MoZrO5 (space group Pm), (010) in-plane biaxial strain of -1% by GGA-PBEsol => longest O bond length in the first coordination shell 2.132 Å, strain perpendicular to the (010) plane 0.153 %
orthorhombic InS, (001) in-plane biaxial strain of -0.75% by PET-MAD-S 1.6 (machine-learned potential) (remark: doubtful: it relaxed to a cell whose proportions differ from the given one's by over 8%) => strain energy 0.826 meV per atom, mean in-plane stress (negative in compression) -0.723 GPa